Simulation summary

Compound  Space group  Method  Energy of formation [eV/atom]
Sc3AgAu2Al3  P31c  GGA-PBEsol  -0.7